Formula & Symmetry & System & Functional & Result \\
\hline
Pt$_{4}$GeSi & C2/m & at 3 GPa & DFT (PBEsol) & first-shell Si bond distance (max.) 2.491 Å; (V − V$_{0}$)/V$_{0}$ -1.359 % \\
Mg$_{2}$GeSiN$_{4}$ & P2$_{1}$ & +0.5% biaxial strain in the (010) plane & DFT (PBEsol) & first-shell Si bond distance (max.) 1.772 Å; strain component in the direction normal to (010) -0.323 % \\
SiGe & Cm & -1.6% biaxial strain in the (010) plane & DFT (PBE) & first-shell Si bond distance (max.) 2.420 Å; strain component in the direction normal to (010) 0.779 % \\
GeSi$_{2}$N$_{4}$ & Imma & - & DFT (PBE) & first-shell Si bond distance (max.) 1.927 Å \\
Ru$_{5}$NiGe$_{3}$Si$_{3}$ & Imm2 & +0.8% uniaxial strain along [010] & r2SCAN meta-GGA & first-shell Si bond distance (max.) 3.016 Å; mean transverse strain ε$_{trans}$ -0.292 % \\
PtPdSi2 & Pmn21 & +1% uniaxial strain along [010] & DFT (PBE) & first-shell Si bond distance (max.) 2.869 Å; mean transverse strain ε$_{trans}$ -0.300 % \\
GeSi7 & Cmm2 & at 1.5 GPa & DFT (PBE) & first-shell Si bond distance (max.) 2.439 Å; (V − V$_{0}$)/V$_{0}$ -1.839 % \\
tungsten molybdenum silicide WMoSi$_{4}$ & P2 & +1.6% biaxial strain in the (010) plane & DFT (PBEsol) & first-shell Si bond distance (max.) 2.710 Å; strain component in the direction normal to (010) -0.773 % \\